Simulation summary

DFT-LDA run on V3Te4Se2 (space group Cm) (remark: doubtful: it includes the strain energy of another functional's geometry) finished: energy of mixing from VTe2 and VSe2 in the C2/m structure = 8.377 meV/atom